Simulation summary

We ran SevenNet-l3i5+D3(BJ) (machine-learned potential) on KNaH$_{2}$O$_{2}$ [Pm] (remark: without LO-TO splitting) and found that its highest zone-center phonon frequency is 3721 cm⁻¹.
When LiMg$_{2}$Ga [Fm$\bar{3}$m] is calculated with LAK, the calculated band gap is 0.00 eV.
When InGa$_{2}$N$_{3}$ [Cmc2$_{1}$] (-1.5% uniaxial strain along [100]) is calculated with GFN1-xTB (tight binding), the volume is 14.1 Å³ per atom.
When GaP [R-3m] (-1% biaxial strain in the (11-20) plane) is calculated with GFN1-xTB (tight binding), the energy relative to the unstrained cell is 1.954 meV/atom and the mean in-plane stress, positive in tension is -1.364 GPa.